DFT results

Q: What does r2SCAN+rVV10 give for tetragonal Rb2SnBr2Cl2 (I4/mmm)?
A: The basal-plane hole effective mass is 0.14 mₑ.

Q: What does r2SCAN+rVV10 give for orthorhombic BaSrMgSb2 (Cmc2_1)?
A: The average atomic basin volume of barium from Bader analysis is 31.9 Å3, the average atomic basin volume of strontium from Bader analysis is 20.7 Å3, the average atomic basin volume of magnesium from Bader analysis is 8.4 Å3 and the average atomic basin volume of antimony from Bader analysis is 57.9 Å3.

Q: What does r²SCAN give for Sr3Zn3Al2 (Cmcm)?
A: The ħω_p (intraband, unscreened) is 3.02 eV, the lowest bare plasma energy over all polarisations is 2.14 eV, the lowest plasmon energy ħω_pl is 11.00 eV, the negative of the ratio of the real to the imaginary part of the permittivity at 633 nm is 0.28, the α_s (opaque sample) is 40 % and the visible light transmission (VLT) through a 10 nm film is 28 %.

Task: estimate the r²SCAN result for TiCoIrGa (F-43m).
Answer: average atomic basin volume of titanium from Bader analysis 8.9 Å3, average atomic basin volume of cobalt from Bader analysis 12.5 Å3, average atomic basin volume of iridium from Bader analysis 20.9 Å3 and average atomic basin volume of gallium from Bader analysis 11.7 Å3

Q: What does r²SCAN give for monoclinic Ti6Co2N (P2_1/c)?
A: The Ti 3d partial density of states at the Fermi level per eV per Ti atom is 0.79, the Co 3d partial density of states at the Fermi level per eV per Co atom is 0.53 and the N 2p partial density of states at the Fermi level per eV per N atom is 0.044.

Task: estimate the r²SCAN result for tetragonal Mg2NiPd9 (P4/mmm).
Answer: magnetic moment 0.18 μ_B/atom

Task: estimate the r²SCAN result for orthorhombic Sr3C3H2 (Cmcm).
Answer: atomic volume 18.4 Å³/atom

Task: estimate the r²SCAN result for trigonal Ni2GaAl2 (P-3m1).
Answer: atomic volume 13.6 Å³/atom